First-principles data

Task: estimate the r2SCAN+rVV10//rev-vdW-DF2 result for the reaction Ni(CH3N(CH3)CH2CHN(CH3)CH3)Cl2* → NiCl2* + CH3N(CH3)CH2CHN(CH3)CH3* on Al/Ni-terminated NiAl(110) (remark: the same calculation in rev-vdW-DF2 missed its lab check; the barrier may be far too high, as the path may not begin at the reactant's lowest pose).
Answer: activation barrier from the adsorbed reactant 1.38 eV

Task: estimate the RPBE//rev-vdW-DF2 result for the reaction RhO(MeCp)* → RhO* + (MeCp)* on Rh(211).
Answer: activation barrier from the adsorbed reactant 1.27 eV

Task: estimate the RPBE//rev-vdW-DF2 result for the reaction Mo(cyclo[C(CH2)CHCHCHCHCH])* → Mo* + cyclo[C(CH2)CHCHCHCHCH]* on Mo(110).
Answer: activation barrier from the adsorbed reactant 0.60 eV

Q: What does r2SCAN+rVV10//rev-vdW-DF2 give for the reaction Ti(NH2)CpCl2* → Ti(NH2)CpCl* + Cl* on N/Ti-terminated TiN(100) (remark: the same calculation in rev-vdW-DF2 missed its lab check)?
A: The activation barrier from the adsorbed reactant is 0.15 eV.

Task: estimate the optB88-vdW//rev-vdW-DF2 result for SiH2CH3* dissociation into CH3* and SiH2* on Ru(0001) (remark: the same calculation in rev-vdW-DF2 missed its lab check; a bond is so stretched that an adsorbate may be little more than its pieces; the barrier may be far too high, as the path may not begin at the reactant's lowest pose).
Answer: activation barrier from the adsorbed reactant 1.06 eV

Task: estimate the rev-vdW-DF2 result for the elementary step SiHCl* + * → SiH* + Cl* on NiSi2(111) with Si termination (remark: this method missed its lab check).
Answer: activation barrier from the adsorbed reactant 0.27 eV

Task: estimate the RPBE//rev-vdW-DF2 result for SiH2OH(ads) → SiHOH(ads) + H(ads) on Si-terminated tetragonal MoSi2(112) (remark: the barrier may be too low, as DFT didn't follow the whole path).
Answer: activation barrier from the adsorbed reactant 0.61 eV

Task: estimate the optB88-vdW//rev-vdW-DF2 result for SiClI(ads) → SiCl(ads) + I(ads) on Si-terminated tetragonal WSi2(112) (remark: the same calculation in rev-vdW-DF2 missed its lab check; the saddle is mainly another motion than the bond's breaking).
Answer: activation barrier from the adsorbed reactant 0.09 eV

Task: estimate the RPBE//rev-vdW-DF2 result for the reaction CH2OH* → CH2* + OH* on Al/Sc-terminated Al3Sc(111).
Answer: activation barrier from the adsorbed reactant 0.62 eV

Q: What does rev-vdW-DF2 give for the reaction Al(CH3)3* → Al(CH3)2* + CH3* on Al-terminated θ-CuAl2(001) precovered with 2.2 dmap per nm² (1.83 nm² cell, dmap: 1-dimethylamino-2-propoxide) (remark: this method missed its lab check on clean surfaces' barriers; the surface itself rearranges; the layer rearranges into a higher form than its reference, and a lower one may exist; getting through the layer probably has a higher barrier)?
A: The activation barrier from the adsorbed reactant is 1.00 eV and the energy of the transition state relative to the gas-phase reactant is -0.13 eV.

Task: estimate the optB88-vdW//rev-vdW-DF2 result for the elementary step AlH(CH3)Cl* + * → Al(CH3)Cl* + H* on Al3Ti(110) with Al termination (remark: the same calculation in rev-vdW-DF2 missed its lab check).
Answer: activation barrier from the adsorbed reactant 0.39 eV and energy of the transition state relative to the gas-phase reactant -1.36 eV

Task: estimate the RPBE//rev-vdW-DF2 result for Ta(NH3)Br5* isomerization to Ta(HBr)(NH2)Br4* on ε-TaN(10-11) (N termination) (remark: the path may rise further; only an estimate, as no saddle converged; the top lies below the separated reactants or products).
Answer: activation barrier from the adsorbed reactant 0.29 eV

Q: What does RPBE//rev-vdW-DF2 give for *Mo(NH2)Br2 → *Mo(HBr)(NH)Br on β-Mo2N(001) (Mo/N termination) (remark: only an estimate, as no saddle converged)?
A: The activation barrier from the adsorbed reactant is 1.92 eV.

Task: estimate the rev-vdW-DF2 result for Ir(cyclo-CCHCHCHCH)(C2H4)2* → Ir(C2H4)2* + cyclo-CCHCHCHCH* on Ir(211) (remark: this method missed its lab check; the barrier may be too low, as DFT didn't follow the whole path).
Answer: activation barrier from the adsorbed reactant 0.65 eV

Task: estimate the r2SCAN+rVV10//rev-vdW-DF2 result for the reaction SiN* → N* + Si* on Si-terminated C54-TiSi2(111) (remark: the same calculation in rev-vdW-DF2 missed its lab check).
Answer: activation barrier from the adsorbed reactant 0.66 eV